Calculated properties

compound & symmetry & case & method & remark & result \\
\hline
Ca$_6$Zn$_2$As$_2$Se$_5$ & R$\bar{3}$m & neutral selenium vacancy (VSe) & r2SCAN+rVV10 & - & vacancy-induced change in total magnetic moment 0.00 μ_B \\
CaCN$_2$ (calcium cyanamide) & R$\bar{3}$m & (01$\bar{1}$2) surface plane & band alignment in G0W0 (on r2SCAN's bands) & - & ionisation energy of the most stable surface (G₀W₀) 6.39 eV; E$_{vac}$ − E$_{CBM}$ (G0W0, most stable face) 0.42 eV \\
(101) CaIn$_2$Se$_4$ surface & Pnma & - & r2SCAN+rVV10 & perhaps lowered by a distortion & E$_{surf}$ 0.7 J/m^2 \\
Ag$_4$Cd$_2$Al$_3$ & Amm2 & - & r2SCAN & - & B$_0$ 89 GPa \\
Li$_4$(C$_2$)(CN$_2$) & P4/mmm & - & r2SCAN & - & volume 12 Å^3/atom \\
Sc$_4$TaC$_4$ & C2/m & - & r2SCAN & - & volume 14 Å^3/atom \\
KPb$_2$BiSe$_4$ & R$\bar{3}$m & - & r2SCAN & - & modulus of rigidity (G) 21 GPa; modulus of elasticity 54 GPa \\
(100) τ-Co$_{21}$Al$_2$B$_6$ surface & - & - & RPBE & - & E$_{surf}$ 2.3 J/m^2 \\
(001) Hf$_6$Ga$_3$Ge$_5$Si$_2$Te$_2$ surface & I$\bar{4}$m2 & - & r2SCAN+rVV10 & - & workfunction 4.9 eV \\
Ca$_9$As$_2$Se$_6$ & P$\bar{3}$1m & neutral selenium vacancy (VSe) & r2SCAN & - & vacancy-induced change in total magnetic moment 1.99 μ_B \\
Ta$_2$IrAl$_3$ & P6$_3$/mmc & - & r2SCAN & - & B$_0$ 202 GPa \\
W$_7$Tc$_5$Zn$_2$Si$_{22}$ & P4/mmm & - & r2SCAN & - & volume 13 Å^3/atom \\